{"formula": "Cs2PbSnBr3Cl3", "sg": "Cmmm, orthorhombic", "xc": "PET-OMAD-S (machine-learned potential)", "remark": "doubtful: the cell and its end members may not have kept one structure", "energy of mixing ΔE_mix (reference states: Cs2PbSnBr6 and Cs2PbSnCl6, both in space group P4/mmm) [meV per atom]": 1.487}